When C on Al's site in alpha-Al2O3 (R-3c) (charge +1, C relaxed off the site, no free-carrier scattering, averaged over directions) is calculated with PBEsol (partly with r2SCAN force constants) + T-matrix and Boltzmann transport (remark: the same calculation in r2SCAN missed its lab check on dopants that give free carriers; the defect's scattering is probably a little low), the lattice thermal conductivity at 300 K (1e17 defects/cm³) is 36.4 W/(m K), the lattice thermal conductivity at 300 K (1e18 defects/cm³) is 36.3 W/(m K), the lattice thermal conductivity at 300 K (1e19 defects/cm³) is 35.2 W/(m K), the lattice thermal conductivity at 300 K (1e20 defects/cm³) is 28.1 W/(m K) and the lattice thermal conductivity at 300 K (1e21 defects/cm³) is 14.9 W/(m K).

We ran HSE06 on r2SCAN geometries on an O atom (bonded to 1 In, 2 Ga and 1 Zn; 3.24 Å from the defect) at an O vacancy (charge 0; the missing O was bonded to 2 In and 1 Ga; nearest metals In at 1.6 Å, Ga at 1.9 Å, In at 2.0 Å, Ga at 3.2 Å and Ga at 3.2 Å) in a-In–Ga–Zn–O with cation ratio In:Ga:Zn = 1:3:2 (remark: such values missed their lab check; a learned potential made the glass) and found that its quadrupole coupling C_Q of ¹⁷O is -1.67 MHz.

We ran r2SCAN+rVV10//rev-vdW-DF2 on chlorine loss from adsorbed SiBrCl (SiBrCl* → SiBr* + Cl*) on the Si/Ti-terminated C54-TiSi2(131) slab with bulk axes a < b < c (remark: the same calculation in rev-vdW-DF2 missed its lab check; the top lies below the separated reactants or products) and found that its activation barrier from the adsorbed reactant is 0.02 eV.

We ran binary-encounter-Bethe (BEB) theory on Hartree-Fock orbitals with an ωB97M-V threshold on gaseous CBr2I (name: dibromoiodomethyl radical) (remark: not checked against measurements) and found that its total electron-impact ionization cross section at 50 eV is 14.2 Å², its total electron-impact ionization cross section at 70 eV is 14.4 Å², its total electron-impact ionization cross section at 100 eV is 13.4 Å², its total electron-impact ionization cross section at 200 eV is 10.0 Å², its total electron-impact ionization cross section at 500 eV is 5.59 Å² and its total electron-impact ionization cross section at 1000 eV is 3.32 Å².

When a vacancy on the Al sublattice at the Al-terminated (110) facet of D0_22-ordered Al3Nb (ideal cut, lowest-energy termination) is calculated with r2SCAN + transition-state theory with r2SCAN vibrations (remark: this method missed its lab check on pure metals' adatoms), the log10 of the defect's own diffusion coefficient in cm²/s at 300 °C (across [-110]) is -12.0, the log10 of the surface mass-transport diffusivity δD in cm³/s at 100 °C (across [-110], stoichiometric crystal) is -44.0, the log10 of the surface mass-transport diffusivity δD in cm³/s at 300 °C (across [-110], stoichiometric crystal) is -31.8 and the log10 of the surface mass-transport diffusivity δD in cm³/s at 400 °C (across [-110], stoichiometric crystal) is -28.4.

When the reaction Mo(CO)6 → Mo(CO)5* + CO at a full inhibitor layer of (dimethylamino)trimethylsilane (bound by SiMe3(NMe2) + H* → SiC3H9* + C2H7N; 2.8 per nm²) on amorphous SiO2 with 4.1 OH/nm² (1.45 nm² cell) is calculated with rev-vdW-DF2//r2SCAN+rVV10 (remark: not checked against measurements; one patch of a glass that a learned potential made; the slab has a lower form), the transition-state energy (relative to the separated reactants) is 1.81 eV, the activation barrier (from the adsorbed state) is 2.27 eV, the shift of the transition-state energy by the inhibitor (inhibited less uninhibited surface, each at its best site) is 1.29 eV, the reaction energy (from the separated reactants to the adsorbed products) is 1.34 eV and the reaction energy (from the separated reactants to the separated products) is 1.35 eV.

We ran RPBE ΔSCF on r2SCAN+rVV10 geometries on an O atom (bonded to Mo, and to Ti of the surface; one of 2 alike) of intact adsorbed MoO2Cl2 on bare TiN(100) (coverage 0.86 per nm²) (remark: its lab check passed, but had no case like this) and found that its core-level O 1s binding energy (from the Fermi level, calibrated to one measured line) is 529.85 eV.

When direct dissociation of CF* to adsorbed C and adsorbed F over W(110) is calculated with RPBE//rev-vdW-DF2 (remark: not checked against measurements), the reaction energy (each species adsorbed separately) is -1.05 eV.

When the mean line of the regular Mo atoms inside the monolayer MoS2 in a stack of h-BN on monolayer MoS2 is calculated with PBEsol ΔSCF on HSE06+D3(BJ) geometries (remark: one small model of the interface), the core-level Mo 3d5/2 binding energy (from the valence band maximum of monolayer MoS2, calibrated to one measured line) is 228.47 eV.

When a C vacancy near the interface of SiO2 on 4H-SiC(11-20) (2.2 Å into the 4H-SiC from interface 2, at a site bonded to 4 Si) is calculated with HSE06 (remark: one site in one model; the defect moves or rebonds away from this site; this method missed its lab check), the effective correlation energy U (charge +1) is 1.56 eV.

We ran HSE06 on r2SCAN+rVV10 geometries on Sc+Nb co-substituted ZrO2 with the tetragonal P42/nmc structure (cation-site fractions: 12.5% Sc, 12.5% Nb) (stress-free, one quasi-random Zr24Sc4Nb4O64 cell) (remark: not checked against measurements) and found that its highest filled level relative to the polar Pca21 phase's (aligned at the anions) is -0.19 eV and its lowest empty level relative to the polar Pca21 phase's (aligned at the anions) is 0.12 eV.

We ran harmonic transition-state theory on rev-vdW-DF2 on O–H bond scission in adsorbed OH on Rh(111) with an O precoverage of 9.9 × 10^14 cm⁻² (1.01 nm² cell) (remark: this method missed its lab check on clean surfaces' barriers; the layer rearranges into a higher form than its reference, and a lower one may exist; the search may have missed a lower arrangement of the layer) and found that its log10 of the forward rate constant in s⁻¹ (200 °C) is 0.4, its log10 of the forward rate constant in s⁻¹ (300 °C) is 2.6 and its log10 of the forward rate constant in s⁻¹ (400 °C) is 4.2.

We ran HSE06 on substitutional Ru in diamond-cubic Ge (remark: an unsure finite-size correction; this method missed its lab check on levels) and found that its zero phonon line (hole capture at charge -1) is 0.57 eV.

We ran RPBE ΔSCF on r2SCAN+rVV10 geometries on a C atom (in C2H5; bonded to 3 H and C, and to Ru of the surface; one of 2 alike) of reacted GaEt3 (split into C2H5Ga (on Al and Ru) and 2 × C2H5 (on Ru)) on pristine RuAl (110) facet (coverage 1.00 per nm²) (remark: its lab check passed, but had no case like this; other products may be lower) and found that its core-level C 1s binding energy (from the Fermi level, calibrated to one measured line) is 285.26 eV.

When the etch step (*Si)2(*SiH)GeH + HF(g) → (*Si)(*SiH)GeHF + *SiH (HF breaking the Ge-Si back bond) on Si0.5Ge0.5(100)-(2×1) with one H per dimer atom (at a site where one Ge atom starts bonded to H at 1.54, Si at 2.40, Si at 2.41, Si at 2.44 Å, 1.22 nm² cell) is calculated with HSE06-D3(BJ)//r2SCAN+rVV10 (remark: r2SCAN+rVV10 missed its lab check on barriers; a lower path may exist; one random arrangement of the alloy), the activation barrier (from the adsorbed state) is 1.97 eV, the transition-state energy (relative to the separated reactants) is 1.78 eV, the reverse barrier is 1.35 eV and the overall barrier (largest rise from any state to a later one) is 1.97 eV.

When Si-O bond breaking by HF2⁻(aq) in SiO2 modeled as a Si(OH)3-OSi(OH)3 cluster (3 further explicit waters, etchant at 1 mol/L, associative path) is calculated with LC-ωPBE-D3(BJ)/SMD//B3LYP-D4 (remark: this method missed its lab check; the change with temperature is unreliable), the log10 of the Eyring rate per bond in s⁻¹ (80 °C, 1 mol/L of etchant) is 4.3.